Q: What does VASP (PBE, half hole) give for a +0.5% strained surface of H2N–Si–CH2–Si–OH dimers?
A: The N 1s BE shift is 0.56 eV.

Q: What does Quantum ESPRESSO (PBE, equivalent core) give for the Si–Si dimer with H2N on the left atom and Cl on the right?
A: The N 1s BE shift is -0.13 eV and the Si 2p binding energy shift of the left atom is 0.61 eV.

Q: What does Quantum ESPRESSO (PBE, equivalent core) give for the Si–Si(NH) dimer bearing H3CO– (left) and –OCH3 (right) groups and subjected to +1.5% strain?
A: The N 1s BE shift is -1.21 eV and the Si 2p binding energy shift of the right atom is 0.97 eV.

Task: estimate the Quantum ESPRESSO (PBE, equivalent core) result for the Si–O–Si dimer capped by HO– on the left and –CN on the right.
Answer: N 1s BE shift -1.26 eV, Si 2p binding energy shift of the left atom 1.63 eV and Si 2p binding energy shift of the right atom 1.63 eV